Computed values

Crystal, Space group, System, Method, Remark, Result
wurtzite InN, P63mc, Co on In's site, r²SCAN with HSE06 band edges, a charge may not be stable; a further charge may be stable; this method missed its lab check, highest stable charge 2 e
amorphous HfO2 with 6.7 OH per nm², -, "reaction O-HfCl3* + H2O → O-HfCl2(OH)* + HCl (co-reactant's ligand exchange; following O-H* + HfCl4 → O-HfCl3* + HCl; the grafted Hf is bonded to one O and one OH of the surface), 1.19 nm² cell", r²SCAN+rVV10, one patch of a glass that a learned potential made, length of the new Hf-O bond in the product 1.91 Å
polar o-HfO2 co-doped on the cation sublattice with Si (3.12%) and Ti (3.12%), -, "at zero stress, single quasirandom Hf30SiTiO64 supercell without domain walls, tensor axes: 1 long axis, 3 along P (P = 0 in fluorite)", DFT (LDA), not checked against measurements, "piezoelectric constant d33 -2.2 pm/V; piezoelectric constant d31 -4.5 pm/V; piezoelectric constant d32 -2.1 pm/V; piezoelectric constant d15 -5.5 pm/V; piezoelectric constant d24 12.3 pm/V; piezoelectric constant d33,f of a clamped film (along c) -4.11 pm/V"
a-Ta2O5 with a surface OH coverage of 4.7 per nm², -, "bis(ethylcyclopentadienyl)ruthenium adsorbed on a full inhibitor layer of butanethiol (bound by BuSH + OH* → C4H9S* + H2O; 3.1 per nm²), at a gas pressure of 10 Pa, in a 1.27 nm² simulation cell", transition-state theory on rev-vdW-DF2//r²SCAN+rVV10, not checked against measurements; one patch of a glass that a learned potential made; the slab has a lower form; with estimated vibrations, "log10 of the equilibrium fractional coverage by the intact molecule, ignoring reactions (250 °C) -8.4"